First-principles data

compound & space group & system & functional & volume [Å³ per atom] \\
\hline
LiTiV2O6 & Cm & -1.6% biaxial strain in the (100) plane & DFT (PBEsol) & 10.1 \\
Li$_{2}$ScBiS$_{4}$ & C2/m, monoclinic & - & DFT (PBEsol) & 19.1 \\